Simulation summary

We ran SevenNet-0 (machine-learned potential) on TaSi$_{2}$C$_{3}$ [P3m1] and found that its enthalpy of formation is -0.20 eV/atom.
We ran r²SCAN on Cd3SeTe2 [P3m1] (P3m1 order with 33% unlike pairs) (remark: doubtful: it includes the strain energy of another functional's geometry) and found that its enthalpy of formation is -0.60 eV/atom.